{"formula": "K2Ag2ThS4", "sg": "C2/m, monoclinic", "case": "uniaxial strain ∥ [100]: -1.6%", "xc": "DFT (PBEsol)", "remark": "without LO-TO splitting", "highest zone-center phonon frequency [cm-1]": 286}
{"formula": "NaAgCdGeSe4", "sg": "I-4", "xc": "GW (G0W0 from HSE06)", "computed smallest direct gap [eV]": 2.228}
{"formula": "AlB2N3", "sg": "Cm, monoclinic", "xc": "HSE06+BSE", "refractive index at 589 nm with excitons": 2.327}
{"formula": "BaAuIn3", "sg": "I4mm, tetragonal", "case": "(110) plane strained biaxially by +2%", "xc": "hybrid DFT (HSE06)", "remark": "without LO-TO splitting", "highest zone-center phonon frequency [cm-1]": 136}